NbSi2 [P6222, #180], Sb impurity, rich limits from the elemental reference phases or the onset of spontaneous vacancy formation, neglecting secondary compound phases | PBEsol on r2SCAN geometries (remark: not checked against measurements) | equilibrium activation energy for diffusion by the interstitial mechanism, relative to its most stable site (Nb-rich limit): 6.30 eV | equilibrium activation energy for diffusion by the interstitial mechanism, relative to its most stable site (Si-rich limit): 5.31 eV
RhSi [Pnma, #62], Nb impurity, rich limits from the elemental reference phases or the onset of spontaneous vacancy formation, neglecting secondary compound phases | PBEsol on r2SCAN geometries (remark: not checked against measurements) | equilibrium activation energy for diffusion by the interstitial mechanism, relative to its most stable site (Rh-rich limit): 4.28 eV | equilibrium activation energy for diffusion by the interstitial mechanism, relative to its most stable site (Si-rich limit): 4.97 eV
Hf [P63/mmc, #194], Ni impurity | r2SCAN meta-GGA (remark: this method missed its lab check; this route is in doubt) | Q_int (equilibrium, from the most stable site): 0.82 eV
Ni2Si [Pnma], dissolved Ti, rich limits set by the pure elements or spontaneous vacancies, ignoring other compounds | optB86b-vdW on r2SCAN geometries (remark: not checked against measurements; this route is in doubt) | equilibrium activation energy for diffusion by the interstitial mechanism, relative to its most stable site (Ni-rich limit): 5.16 eV | equilibrium activation energy for diffusion by the interstitial mechanism, relative to its most stable site (Si-rich limit): 4.60 eV
ZrSi2 [Cmcm, #63], Pt impurity, rich limits from the elemental reference phases or the onset of spontaneous vacancy formation, neglecting secondary compound phases | PBEsol on r2SCAN geometries (remark: not checked against measurements) | equilibrium activation energy for diffusion by the interstitial mechanism, relative to its most stable site (Zr-rich limit): 4.05 eV | equilibrium activation energy for diffusion by the interstitial mechanism, relative to its most stable site (Si-rich limit): 2.91 eV
WN [Pm-3m], dissolved La, rich limits set by the pure elements or spontaneous vacancies, ignoring other compounds | PBEsol on r2SCAN geometries (remark: not checked against measurements; a lower resting form isn't counted; this route is in doubt) | equilibrium activation energy for diffusion by the interstitial mechanism, relative to its most stable site (W-rich limit): 5.69 eV | equilibrium activation energy for diffusion by the interstitial mechanism, relative to its most stable site (N-rich limit): 5.89 eV
Mo3Si [Pm-3n, #223], Os impurity, rich limits from the elemental reference phases or the onset of spontaneous vacancy formation, neglecting secondary compound phases | optB86b-vdW on r2SCAN geometries (remark: not checked against measurements; a lower, disordered structure isn't counted; this route is in doubt) | equilibrium activation energy for diffusion by the interstitial mechanism, relative to its most stable site (Mo-rich limit): 7.33 eV | equilibrium activation energy for diffusion by the interstitial mechanism, relative to its most stable site (Si-rich limit): 7.36 eV
IrSi [Pnma, #62], Ni impurity, rich limits from the elemental reference phases or the onset of spontaneous vacancy formation, neglecting secondary compound phases | RPBE on r2SCAN geometries (remark: not checked against measurements) | equilibrium activation energy for diffusion by the interstitial mechanism, relative to its most stable site (Ir-rich limit): 2.47 eV | equilibrium activation energy for diffusion by the interstitial mechanism, relative to its most stable site (Si-rich limit): 3.80 eV
TaN [P-6m2, #187], Fe impurity, rich limits from the elemental reference phases or the onset of spontaneous vacancy formation, neglecting secondary compound phases | r2SCAN meta-GGA (remark: not checked against measurements; this route is in doubt) | equilibrium activation energy for diffusion by the interstitial mechanism, relative to its most stable site (Ta-rich limit): 8.70 eV | equilibrium activation energy for diffusion by the interstitial mechanism, relative to its most stable site (N-rich limit): 11.35 eV